Calculated properties

Within r²SCAN with semicore states, an O atom (bonded to 1 In and 2 Ga at 1.79 to 2.13 Å) in InGaZnO$_4$ (amorphous) (defect-free, quenched sample 4) (remark: such values missed their lab check; a learned potential made the glass) is found to have a ¹⁷O C_Q of -4.30 MHz.
The reaction RuO4 → RuO4 (which only trades O with the surface, and is left with no bond to it) on a-SiO$_2$ (4.1 Si-CH$_3$/nm²) (1.45 nm² cell) was studied in rev-vdW-DF2//r²SCAN+rVV10 (remark: not checked against measurements; a product has no bond to the surface, and might desorb; may include the release of crowding strain; one patch of a glass that a learned potential made; other bonds change too; the slab may have a lower form), where its reaction energy from the separated reactants to the adsorbed products equals -0.25 eV.